Simulation summary

HfSi2O6 (space group Ibam) / r²SCAN / density 3.75 g/cm³ / formation energy with respect to competing phases 170 meV atom⁻¹ / E_coh 6.78 eV/atom
LiGdCu2P2 (space group P-3m1) / r²SCAN / density 6.46 g/cm³ / formation energy with respect to competing phases -46 meV atom⁻¹ / E_coh 4.26 eV/atom / electronic density of states at the Fermi level N(EF) 0.05 per eV per atom
In4As3Se (space group Pm-3m) / r2SCAN+rVV10 / density 6.90 g/cm³ / formation energy with respect to competing phases 125 meV atom⁻¹ / E_coh 3.12 eV/atom / electronic density of states at the Fermi level N(EF) 0.30 per eV per atom
Ga24ReB7N32 (space group P1) / r²SCAN / density 6.02 g/cm³ / formation energy with respect to competing phases 268 meV atom⁻¹ / E_coh 4.78 eV/atom
ZnAsS3 (space group C2/m) / r2SCAN+rVV10 / density 3.78 g/cm³ / formation energy with respect to competing phases 159 meV atom⁻¹ / E_coh 3.11 eV/atom
schneiderhöhnite (Fe4As5O13) / r2SCAN+U / density 4.44 g/cm³ / formation energy with respect to competing phases -10 meV atom⁻¹ [measured: density 4.3 g/cm³ (schneiderhöhnite)]
Li2AuGe (space group F-43m) / r2SCAN+rVV10 / density 8.09 g/cm³ / formation energy with respect to competing phases -40 meV atom⁻¹ / E_coh 3.26 eV/atom / electronic density of states at the Fermi level N(EF) 0.24 per eV per atom
NaCa9Ti9TaSi10O50 (space group P1) / r2SCAN+U / density 3.72 g/cm³ / formation energy with respect to competing phases 1 meV atom⁻¹